{"compound": "In3NSb2", "space_group": "P3m1", "method": "r²SCAN", "lowest optical phonon at the zone centre (negative if imaginary) [cm⁻¹]": 28.29}
{"compound": "GeSSe", "space_group": "P21/m", "method": "r2SCAN+rVV10", "lowest optical phonon at the zone centre (negative if imaginary) [cm⁻¹]": 95.36}
{"compound": "GaAl2B2Sb5", "space_group": "R3m", "system": "-1.5% uniaxial strain along [0001], other dimensions held", "method": "GGA-PBEsol", "lowest optical phonon at the zone centre (negative if imaginary) [cm⁻¹]": 33.73}
{"compound": "K2GaBiO4", "space_group": "P2/m", "method": "MACE-MPA-0 (machine-learned potential)", "lowest optical phonon at the zone centre (negative if imaginary) [cm⁻¹]": -139.3}
{"compound": "TaRh7", "space_group": "Fm-3m", "method": "GGA-PBEsol", "lowest optical phonon at the zone centre (negative if imaginary) [cm⁻¹]": 102.2, "electron-phonon coupling constant λ": 0.494, "electrons' mean free path at 300 K [nm]": 6.097}
{"compound": "BiSb", "space_group": "R3m", "method": "SevenNet-0 (machine-learned potential)", "lowest optical phonon at the zone centre (negative if imaginary) [cm⁻¹]": 69.06}
{"compound": "HfNb3Si2C6", "space_group": "P3m1", "system": "on the lattice of HfTi3Si2C6", "method": "MACE-MPA-0 (machine-learned potential)", "lowest optical phonon at the zone centre (negative if imaginary) [cm⁻¹]": 37.98}
{"compound": "MgSiPSb", "space_group": "I212121", "system": "on the lattice of MgSiPAs", "method": "BEEF-vdW", "lowest optical phonon at the zone centre (negative if imaginary) [cm⁻¹]": 39.30}